Simulation summary

Within PBE0-D3(BJ), the gas-phase reaction InH2(NEt2) → InH3 + EtN=CHMe (remark: not checked against measurements) is found to have a one-step activation enthalpy at 298 K of 119.6 kJ mol⁻¹ and an entropy change from reactants to transition state at 298 K and 1 bar, one step of -11 J/(mol K).
Within r2SCAN, a Ga atom (neighbours O at 1.82, 1.84, 1.84 and 1.90 Å; H at 2.16 Å; nearest metal Ga at 2.93 Å; 2.16 Å from the defect) at interstitial H (charge 0; as H on metal; nearest metals Zn at 1.9 Å, Ga at 2.2 Å, Ga at 2.8 Å, Ga at 2.9 Å and Ga at 3.0 Å) in amorphous Ga-Zn oxide (Ga:Zn = 5:1) (remark: a learned potential made the glass; this method's Ga and In couplings were 30 to 70% too small in two measured radicals; the isotropic part lacks core polarization; this form is never the stable one in HSE06) is found to have a ⁶⁹Ga isotropic hyperfine coupling constant of -96.0 MHz, a ⁶⁹Ga hyperfine tensor eigenvalue closest to zero of -85.0 MHz, a principal ⁶⁹Ga hyperfine coupling constant of intermediate magnitude of -101 MHz and a largest-magnitude principal value of the ⁶⁹Ga hyperfine tensor of -103 MHz.
Within PBE0-D3(BJ)//ωB97X-D3(BJ), gaseous Si(NMe2)2(OEt) (name: bis(dimethylamido)(ethoxo)silicon) (remark: not checked against measurements) is found to have a vertical ionization potential of 6.74 eV, an adiabatic ionisation potential (AIP) of 5.31 eV, an EA (vertical) of 0.19 eV, an adiabatic electron affinity EA_ad of 1.02 eV and an anion vertical detachment energy of 1.66 eV.
Within RPBE//rev-vdW-DF2, COH* dissociation to CO* + H* at the (10-15) surface of ruthenium is found to have an activation energy from the adsorbed reactant of 0.43 eV.
Si(NH₂)(OSiH₃)₂(NHSiH₃) + H₂O → SiH₃(NH₂) + Si(OH)(NH₂)(OSiH₃)₂ (in water) (undissociated molecules at 1 mol/L in pure water, no explicit solvent) was studied in ωB97M-V/SMD//B3LYP-D4 (remark: checked against only a few measurements), where its Gibbs free energy of reaction at 25 °C equals -33.4 kJ mol⁻¹ and its E_el(products) − E_el(reactants) equals -18.0 kJ mol⁻¹.
Within B2GP-PLYP-D3(BJ)//ωB97X-D3(BJ), the gas-phase dissociative ionization e⁻ + Hf(NH2)4 → Hf(NH2)3 + NH2⁺ + 2 e⁻ (remark: not checked against measurements) is found to have a 0 K thermochemical limit for the reaction of 15.67 eV.
LiTi₃S₆ [P-3m1] (r2SCAN structure) was studied in r2SCAN (remark: without dispersion, so weakly bound layers or chains may lie too far apart), where its ρλ along the a axis at constant λ equals 20.6 ×10⁻¹⁶ Ω m², its product of bulk resistivity and electron mean free path for current along c, with constant mean free path equals 994 ×10⁻¹⁶ Ω m² and its product of bulk resistivity and electron mean free path ρ_0λ (constant λ, conductivity averaged over directions) equals 30.6 ×10⁻¹⁶ Ω m².
The hydrogen-arsenic pair (Hᵢ–As_Si) in alpha-quartz SiO₂ (net spin 1 μB at charge -1 and 0 μB at charge -2, in a metastable form at charge -2) was studied in HSE06 (remark: it has rearranged away from the named sites; one charge is never the lowest (negative U); the pair isn't bound at some charges), where its (-2/-1) level relative to the valence band maximum equals 7.55 eV and its (-2/-1) level's depth below the conduction band minimum equals 0.28 eV.